First-principles data

formula, space group, case, functional, remark, energy change of the overall reaction per etched atom [eV]
β-ZrF₄(100) surface, -, "reaction Zr* + 4 F* + 4 HCOOH(g) → Zr vacancy + Zr(HCOO)4(g) + 4 HF(g) at a top Zr atom (originally bonded to 6 F), surface unit cell of 1.54 nm²", ωB97M-V//r2SCAN+rVV10, r2SCAN+rVV10 missed its lab check on which materials etch, 4.18
5-fold site of α-AlF₃(011̄2), -, "reaction Al* + 3 F* + 2 HCOOH(g) → Al vacancy + AlF(HCOO)2(g) + 2 HF(g) at a top Al atom (originally bonded to 5 F), surface unit cell of 1.92 nm²", r2SCAN+rVV10, this method missed its lab check on which materials etch, 5.46
TiO₂ (bulk), P42/mnm, etch reaction TiO2(s) + 4 Hhfac(g) → Ti(hfac)4(g) + 2 H2O(g), ωB97M-V//r2SCAN+rVV10, only r2SCAN+rVV10 has a lab check's verdict, 0.13
NiCl₂ (bulk), R-3m, etch reaction NiCl2(s) + THF(g) → NiCl2(THF)(g), ωB97M-V//r2SCAN+rVV10, only r2SCAN+rVV10 has a lab check's verdict, 1.52
ZnF₂ (bulk), P42/mnm, etch reaction ZnF2(s) + 2 HI(g) → ZnI2(g) + 2 HF(g), r2SCAN+rVV10, -, 1.01
SnF₄ (bulk), I4/mmm, etch reaction SnF4(s) + 3 Hhfac(g) → SnF(hfac)3(g) + 3 HF(g), HSE06-D3(BJ)//r2SCAN+rVV10, only r2SCAN+rVV10 has a lab check's verdict, 1.42
β-ZrF4(100) with one added ZrF4 unit, -, "reaction Zr* + 4 F* + TMEDA(g) → ZrF4(TMEDA)(g) (TMEDA = tetramethylethylenediamine) at the added Zr atom (originally bonded to 6 F), 1.54 nm² cell", rev-vdW-DF2//r2SCAN+rVV10, not checked against measurements, -0.42
bulk Al2O3, R-3c, etch reaction 1/2 Al2O3(s) + 3 Hacnac(g) → Al(acnac)3(g) + 1.5 H2O(g) (acnac = 4-iminopent-2-en-2-olate), ωB97M-V//r2SCAN+rVV10, only r2SCAN+rVV10 has a lab check's verdict, 0.47
(0001) surface of LaF₃, -, "reaction La* + 3 F* + 2 SiH4(g) → La vacancy + LaH2F(g) + 2 SiH3F(g) at a top La atom (originally bonded to 9 F), surface unit cell of 1.33 nm²", HSE06-D3(BJ)//r2SCAN+rVV10, r2SCAN+rVV10 missed its lab check on which materials etch, 8.58
InF₃ (bulk), R-3c, etch reaction InF3(s) + 2 CH3OH(g) → InF(OCH3)2(g) + 2 HF(g), RPBE//r2SCAN+rVV10, only r2SCAN+rVV10 has a lab check's verdict, 2.64
GaF3(01-12) at its fivefold site, -, "reaction Ga* + 3 F* + 3 SiCl4(g) → Ga vacancy + GaCl3(g) + 3 SiFCl3(g) at a top Ga atom (originally bonded to 5 F), 2.01 nm² cell", ωB97M-V//r2SCAN+rVV10, r2SCAN+rVV10 missed its lab check on which materials etch, 1.80
(101̄4) surface of CoCl₂, -, "reaction Co* + 2 Cl* + H(Me2amd)(g) → Co vacancy + CoCl(Me2amd)(g) + HCl(g) (Me2amd = N,N'-dimethylacetamidinate) at a top Co atom (originally bonded to 5 Cl), surface unit cell of 1.49 nm²", HSE06-D3(BJ)//r2SCAN+rVV10, r2SCAN+rVV10 missed its lab check on which materials etch, 3.14